DFT results

compound & space group & case & method & result \\
\hline
Ga$_3$As$_2$P & P3m1 & - & GFN1-xTB (tight binding) & elastic constant C44 28.47 GPa; Poisson's ratio (Hill average) 0.278; Vickers hardness (empirical estimate) 4.770 GPa; longitudinal speed of sound in a polycrystal 4.729 km/s; transverse speed of sound in a polycrystal 2.621 km/s; elastic Debye temperature 303.6 K \\
LiPtIn$_2$ & Fm$\bar{3}$m & - & DFT-PBEsol & elastic constant C44 63.20 GPa; Poisson's ratio (Hill average) 0.342; longitudinal speed of sound in a polycrystal 3.767 km/s; transverse speed of sound in a polycrystal 1.847 km/s; elastic Debye temperature 239.2 K \\
La$_2$CoNiTe$_6$ & R$\bar{3}$ & - & MACE-MPA-0 (machine-learned potential) & elastic constant C44 17.30 GPa \\
SnPbSSe & R3m & - & PET-OMAD-S (machine-learned potential) & elastic constant C44 44.65 GPa; Poisson's ratio (Hill average) 0.297; longitudinal speed of sound in a polycrystal 3.498 km/s; transverse speed of sound in a polycrystal 1.880 km/s; elastic Debye temperature 211.0 K \\
Li$_3$AsO$_4$ & I4/mmm & - & SevenNet-0 (machine-learned potential) & elastic constant C44 88.19 GPa; Poisson's ratio (Hill average) 0.177; longitudinal speed of sound in a polycrystal 7.081 km/s; transverse speed of sound in a polycrystal 4.436 km/s; elastic Debye temperature 703.9 K \\
Pb5STe4 & I4/mmm & - & PET-MAD-S 1.6 (machine-learned potential) & elastic constant C44 9.74 GPa; Poisson's ratio (Hill average) 0.282; longitudinal speed of sound in a polycrystal 2.919 km/s; transverse speed of sound in a polycrystal 1.609 km/s; elastic Debye temperature 165.6 K \\
PbC$_3$ & P$\bar{4}$m2 & on the lattice of GeC3 & PET-OMAD-S (machine-learned potential) & elastic constant C44 127.5 GPa; Poisson's ratio (Hill average) 0.410; longitudinal speed of sound in a polycrystal 7.052 km/s; transverse speed of sound in a polycrystal 2.756 km/s; elastic Debye temperature 455.4 K \\
Ni2Cu3Co3 & P-6m2 & - & PET-OMat-S (machine-learned potential) & elastic constant C44 27.14 GPa \\
Pt2HgS3 & P-3m1 & - & MACE-MPA-0 (machine-learned potential) & elastic constant C44 0.93 GPa; Poisson's ratio (Hill average) 0.416 \\
ordered Si$_{1.5}$Ge$_{0.5}$C & P6$_3$mc & - & PET-OMat-S (machine-learned potential) & elastic constant C44 49.13 GPa; Poisson's ratio (Hill average) 0.313; Vickers hardness (empirical estimate) 8.840 GPa; longitudinal speed of sound in a polycrystal 7.526 km/s; transverse speed of sound in a polycrystal 3.928 km/s; elastic Debye temperature 553.7 K \\
La$_2$AuAgSb$_4$ & P$\bar{4}$m2 & - & PET-OMat-S (machine-learned potential) & elastic constant C44 35.17 GPa \\
Sn$_2$PbSi & R3m & - & MACE-MPA-0 (machine-learned potential) & elastic constant C44 8.04 GPa; Poisson's ratio (Hill average) 0.369; longitudinal speed of sound in a polycrystal 3.003 km/s; transverse speed of sound in a polycrystal 1.369 km/s; elastic Debye temperature 143.6 K \\